DFT results

Formula, Symmetry, System, Method, Remark, "Initial-state Si 2p core-level shift (CLS) in binding energy vs. pristine bulk, mean over 2 atoms 2.3 Å from the defect centre [eV]", Initial-state C 1s core-level binding energy shift relative to the pristine crystal for an atom 2.6 Å from the defect center [eV], Initial-state Si 2p core-level binding energy shift relative to the pristine crystal for an atom 2.7 Å from the defect center [eV], Initial-state C 1s core-level binding energy shift relative to the pristine crystal for an atom 2.7 Å from the defect center [eV], Initial-state C 1s core-level binding energy shift relative to the pristine crystal for an atom 2.8 Å from the defect center [eV], "Initial-state C 1s core-level shift (CLS) in binding energy vs. pristine bulk, mean over 2 atoms 3.0 Å from the defect centre [eV]"
4H-SiC, P63mc, "As on Si's site next to F on C's site, 4H polytype, charge +2, on the C site with 4 Si at 1.89 Å and the Si site with 4 C at 1.89 to 1.90 Å", r2SCAN, such values missed their lab check, 1.79, 1.22, 1.72, 1.13, 1.12, 0.96